{"formula": "clean W(110)", "case": "N atom (bonded to 2 C and Hf, and to W of the surface; one of 3 alike) of intact adsorbed Hf(NMe2)4, adsorption density 0.88 nm⁻²", "xc": "r2SCAN ΔSCF on r2SCAN+rVV10 geometries", "remark": "its lab check passed, but had no case like this; at best metastable, as a reacted form is lower", "N 1s core-electron binding energy (CEBE) from E_F on a scale anchored to one measured line [eV]": 398.70}
{"formula": "α-quartz SiO2", "sg": "P3221", "case": "vacancy of Si, charge -3, spin 1/2, about C1 symmetry, nucleus: O with 2 Si at 1.61 to 1.62 Å, part of the defect, 3.55 Å from the atom with the most spin", "xc": "DD-PBE0 on HSE06 geometries", "remark": "HSE06, which gave the structure, may spread the hole too far", "¹⁷O A_iso [MHz]": 0.12, "axial component of the ¹⁷O hyperfine tensor, (A∥ − A_iso)/2 [MHz]": -0.18, "C_Q(¹⁷O) [MHz]": -6.14, "spin density integrated over the atom's Voronoi cell [electrons]": -0.001}
{"formula": "Mo single atom + V_Se(top) in free-standing 1H-WSe₂ monolayer", "xc": "HSE06+rVV10 on r2SCAN+rVV10 geometries", "remark": "the same calculation in r2SCAN+rVV10 missed its lab check; the top is a crossing of two electronic states", "saddle-point energy for passing through, measured from the free-atom limit [eV]": 0.07, "saddle-point energy for permeation through the sheet, relative to an adatom on the pristine sheet [eV]": 0.82}
{"formula": "single Ir atom on freestanding 1T-SnS₂ monolayer with two S vacancies at nearest sites on opposite faces", "case": "TS for passing through the sheet", "xc": "r2SCAN+rVV10", "out-of-plane distance from the centre plane of the sheet [Å]": 1.40, "Bader partial charge of iridium [e]": -0.63, "Hirshfeld spin moment of Ir [μ_B]": 0.27, "total magnetisation [μ_B]": 1, "r_min(Ir–Sn) [Å]": 2.50, "deformation energy, E_def, of the 2D sheet [eV]": 0.99}
{"formula": "C-type yttrium oxide", "case": "Se(O) defect", "xc": "DD-RSH-CAM", "remark": "an unsure finite-size correction; the carriers may be the host's own; a charge may not be stable; the host's gap may be too wide", "(6+/4+) charge transition level above the VBM [eV]": 1.81, "(6+/4+) charge transition level below the CBM [eV]": 5.27}
{"formula": "isolated system of one neutral chlorine atom and one neutral rubidium atom", "case": "lowest state identified, spin-unrestricted SCF", "xc": "scalar-relativistic ωB97M-V", "remark": "unlike r2SCAN's", "twice the total spin projection (2S_z) at 1.1 Å": 0.00}
{"formula": "the gas-phase dissociative electron attachment e⁻ + HfBr(NMe2)3 → Hf(NMe2)3 + Br⁻", "xc": "PBE0-D3(BJ)//ωB97X-D3(BJ)", "remark": "not checked against measurements", "reaction threshold energy from thermochemistry at 0 K [eV]": 1.72}
{"formula": "gas-phase reaction SiCl3(NHiPr) → SiCl3 + NHiPr", "xc": "a collision-limit estimate on PBE0-D3(BJ)", "remark": "not checked against measurements", "upper limit of log10 k∞ (k∞ in s⁻¹) at 200 °C": -26.4, "upper limit of log10 k∞ (k∞ in s⁻¹) at 300 °C": -18.2, "upper limit of log10 k∞ (k∞ in s⁻¹) at 400 °C": -12.5}